First-principles data

According to rev-vdW-DF2, the reaction SiHI* → SiI* + H* on Si-terminated CoSi2(111) has a silicon-hydrogen distance in the activated complex (bond being broken) of 2.26 Å, a rigid-slab imaginary frequency at the first-order saddle point, given as a positive number of 187 cm-1, a net atomic Bader charges summed over the adsorbate in the transition state of -0.48 e and a ZPE correction to the forward barrier of -0.07 eV.

According to rev-vdW-DF2, the reaction SiH4* → SiH3* + H* on Si-terminated tetragonal MoSi2(112) precovered with 16.9 Si per nm² (1.24 nm² cell) (remark: the layer has a lower arrangement that the search missed; the surface itself rearranges; counts from the reactant's rearranged layer) has a silicon-hydrogen distance in the activated complex (bond being broken) of 1.62 Å, a rigid-slab imaginary frequency at the first-order saddle point, given as a positive number of 311 cm-1, a net atomic Bader charges summed over the adsorbate in the transition state of -0.11 e and a ZPE correction to the forward barrier of -0.06 eV.

At the rev-vdW-DF2 level, the reaction SiHN(CH3)2* → SiN(CH3)2* + H* on Si-terminated C54-TiSi2(111) shows a silicon-hydrogen distance in the activated complex (bond being broken) of 2.13 Å, a rigid-slab imaginary frequency at the first-order saddle point, given as a positive number of 414 cm-1, a net atomic Bader charges summed over the adsorbate in the transition state of -0.51 e and a ZPE correction to the forward barrier of -0.09 eV.

At the rev-vdW-DF2 level, SiH₃Cl(ads) → SiH₂Cl(ads) + H(ads) on NiSi(010) (Ni/Si termination, b < a < c) shows a silicon-hydrogen distance in the activated complex (bond being broken) of 2.23 Å, a rigid-slab imaginary frequency at the first-order saddle point, given as a positive number of 435 cm-1, a net atomic Bader charges summed over the adsorbate in the transition state of -0.09 e and a ZPE correction to the forward barrier of -0.05 eV.

At the rev-vdW-DF2 level, SiH(a) → H(a) + Si(a) on the Mo(110) surface predosed with bromine to a coverage of 6.2 atoms/nm² (surface cell area 1.12 nm²) shows a silicon-hydrogen distance in the activated complex (bond being broken) of 2.23 Å, a rigid-slab imaginary frequency at the first-order saddle point, given as a positive number of 481 cm-1, a net atomic Bader charges summed over the adsorbate in the transition state of -0.39 e and a ZPE correction to the forward barrier of -0.07 eV.